Simulation summary

BiPoO4 (space group Cc) by DFT (r2SCAN) -> nearest neighbours (Po–O) 2.03 Å, nearest neighbours (Bi–O) 2.19 Å